Relaxed structures from a DFT study of C on O's site next to Si on Zr's site in ZrO2 (P21/c); on the O site with 3 Zr at a mean 2.09 Å

They can include metastable forms, forms that only their symmetry keeps from distorting, and reference structures, such as a clean host or a free molecule. Many lattices were held, and may come from another functional. Learned potentials proposed many of the starting structures, and made any amorphous part.

A supercell with the defect (1 C, 95 O, 1 Si and 47 Zr atoms, charge +3, net moment 1 μB), relaxed in HSE06:
144
Lattice="-4.2917 -10.4497 -5.2508 4.2917 -10.4497 5.2508 -11.1685 5.2249 5.2802" pbc="T T T"
Zr -3.374 -10.199 -3.733
O -4.948 -9.106 -2.77
O -4.487 -11.808 -2.528
O -4.49 -6.532 -2.485
O -7.759 -9.584 -1.888
O -2.623 -9.53 -1.861
O -2.607 -14.8 -1.815
O -2.447 -4.208 -1.694
Zr -6.053 -10.669 -1.539
Zr -6.114 -5.468 -1.528
Zr -3.807 -13.3 -1.082
Zr -8.985 -8.084 -1.104
Zr -3.8 -8.043 -1.104
O -2.079 -17.431 -0.807
O -2.112 -12.163 -0.794
O -7.258 -12.137 -0.798
O -7.283 -6.958 -0.798
O -2.094 -6.911 -0.757
C -2.913 -3.349 -0.794
O -12.455 -6.896 -0.74
O -5.437 -3.823 -0.21
O -0.171 -19.584 -0.137
O -5.373 -14.427 -0.116
O -0.243 -14.394 -0.071
O -10.553 -9.176 -0.1
O -5.382 -9.177 -0.148
O -0.221 -9.184 -0.113
O -0.179 -3.978 -0.11
O -10.554 -3.944 -0.099
O -0.035 -1.274 0.011
O -4.931 -11.72 0.107
O -10.092 -6.502 0.144
O -4.972 -6.449 0.121
O -2.83 -3.752 0.517
O -3.059 -13.96 0.802
O -8.195 -8.775 0.761
O -3.056 -8.727 0.772
O -13.334 -3.494 0.826
O -8.218 -3.531 0.796
Zr -1.335 -18.058 1.097
Zr -6.495 -12.83 1.101
Zr -1.386 -12.83 1.083
Zr -11.653 -7.614 1.14
Zr -6.528 -7.626 1.098
Zr -1.337 -7.64 1.11
Zr -11.637 -2.373 1.142
Zr -6.561 -2.403 1.139
Zr -1.255 -2.466 1.186
Zr -4.272 -15.461 1.535
Zr 0.906 -15.444 1.549
Zr -9.403 -10.226 1.548
Zr -4.278 -10.215 1.499
Zr 0.927 -10.249 1.549
Zr -9.419 -5.017 1.541
Zr 0.957 -5.03 1.538
Zr -4.231 0.186 1.515
Zr -4.263 -5.075 1.554
O -2.554 -1.015 1.726
O -2.523 -16.552 1.828
O -2.551 -11.296 1.808
O -7.714 -11.376 1.87
O -7.716 -6.161 1.87
O -2.572 -6.18 1.882
O -12.875 -6.12 1.862
O -7.699 -0.893 1.858
O -5.826 -14.324 2.512
O -10.974 -9.116 2.549
O -5.834 -9.085 2.501
O -0.627 -9.146 2.519
O -10.966 -3.89 2.537
O -5.801 -3.905 2.472
O -0.627 -3.9 2.519
O -5.804 1.326 2.516
O -0.633 -14.256 2.637
O -5.36 -11.773 2.748
O -5.345 -6.539 2.749
O -5.359 -1.348 2.719
O -5.365 -17.019 2.764
O -10.501 -11.807 2.767
O -10.536 -6.569 2.797
O -0.213 -6.586 2.76
O -10.476 -1.371 2.775
O -0.354 -11.902 2.857
O -3.401 -4.226 3.282
O -3.5 -14.773 3.415
O -8.626 -14.74 3.406
O -8.623 -9.512 3.421
O -3.509 -9.498 3.392
O -8.618 -4.321 3.42
O -8.622 0.908 3.436
O 1.666 -9.662 3.499
Zr -6.919 -10.647 3.735
Zr -1.871 -10.605 3.724
Zr -1.765 -5.472 3.738
Zr -6.941 -5.448 3.748
Zr -6.919 -0.218 3.742
Zr -6.929 -15.89 3.755
Zr -12.059 -10.67 3.767
Zr -12.085 -5.437 3.759
Zr -11.949 -0.286 3.801
Si -0.291 -13.124 4.045
Zr -4.659 -2.826 4.129
Zr -4.708 -13.278 4.152
Zr -9.77 -13.238 4.183
Zr -9.836 -8.061 4.203
Zr 0.486 -8.074 4.178
Zr -4.699 -8.029 4.169
Zr -9.814 -2.875 4.184
Zr -9.808 2.382 4.157
O -8.123 -12.107 4.533
O -2.994 -12.148 4.466
O -2.996 -6.893 4.505
O -8.122 -1.722 4.494
O -8.164 -6.892 4.553
O -6.245 -9.161 5.144
O -6.219 -3.95 5.119
O -1.086 -9.236 5.153
O -0.622 -11.869 5.271
O -10.926 -11.673 5.424
O -5.786 -11.708 5.391
O -5.799 -6.495 5.381
O -0.628 -6.535 5.383
O -10.904 -1.303 5.42
O -5.776 -1.268 5.37
O -10.958 -6.491 5.463
O -3.897 -8.749 6.035
O -3.868 -3.548 5.983
O -9.053 -8.774 6.081
O 1.249 -8.744 6.057
O -9.028 -3.589 6.091
O -9.078 1.738 6.081
Zr -7.331 -2.379 6.343
Zr -7.353 -7.631 6.392
Zr -2.198 -7.626 6.377
Zr -5.099 -10.217 6.777
Zr -5.054 -5.016 6.756
O -3.396 -6.143 7.119
O -8.528 -0.911 7.112
O -8.565 -11.317 7.193
O -8.612 -6.247 7.28
O -6.655 -9.12 7.784
O -6.671 -3.903 7.756
O -6.183 -6.558 7.992
Zr -7.66 -5.293 8.9
